DFT results

[SCAN] HfIrNiSi2 [Cccm], on the lattice of HfCoNiSi2: DOS within ~0.2 eV of EF = 0.333 states/eV per atom
[LDA] rocksalt InAs [Fm-3m], at 2 GPa: DOS within ~0.2 eV of EF = 0.523 states/eV per atom, average vF = 9.035 10⁵ m/s
[PBEsol] Ru2PtPdNi4 [Pmm2], -2% biaxial strain in the (010) plane: DOS within ~0.2 eV of EF = 1.666 states/eV per atom, E_strained − E_unstrained = 10.16 meV/atom, half-trace of the in-plane stress tensor (compression negative) = -6.839 GPa
[r²SCAN] NbWMo [Cmme], at 16 GPa: DOS within ~0.2 eV of EF = 0.449 states/eV per atom, enthalpy difference with respect to the C2/m structure = 10.05 meV/atom
[PBEsol] Si2CSn [Pmm2] (remark: doubtful: the average over energy may be far from the value at the Fermi level itself, and can even change the other way): DOS within ~0.2 eV of EF = 0.417 states/eV per atom
[LDA] Nb2Sn [P6_3/mmc]: DOS within ~0.2 eV of EF = 0.969 states/eV per atom
[PBEsol] Ag7Ge [Fm-3m], +0.5% biaxial strain in the (001) plane: DOS within ~0.2 eV of EF = 0.273 states/eV per atom, E_strained − E_unstrained = 0.130 meV/atom, half-trace of the in-plane stress tensor (compression negative) = 0.348 GPa
[r²SCAN] PtPd3 [Cmmm]: DOS within ~0.2 eV of EF = 1.902 states/eV per atom, average vF = 2.717 10⁵ m/s, polycrystalline shear modulus in the Voigt-Reuss-Hill approximation = 51.39 GPa, E_Hill = 142.4 GPa, ν (Hill average) = 0.386, polycrystalline longitudinal sound velocity = 4.402 km/s